DFT results

Crystal	Space group	System	Theory	Result
MgHg2Cd2Se5	I-4m2	-	HSE06 + spin-orbit coupling	Seebeck coefficient Sa of the undoped material at 600 K -534 μV K⁻¹; Seebeck coefficient Sa of the undoped material at 900 K -347 μV K⁻¹; undoped c-axis Seebeck coefficient at 600 K -738 μV K⁻¹; undoped c-axis Seebeck coefficient at 900 K -509 μV K⁻¹
CoTiF6	R-3	600 K	r2SCAN+U	cubic anharmonic force as a percentage of the harmonic force at classical thermal displacements 28; percentage share of four-phonon interactions in the scattering of heat-conducting phonons 28; coherences' conductivity κC as a percentage of total lattice thermal conductivity 27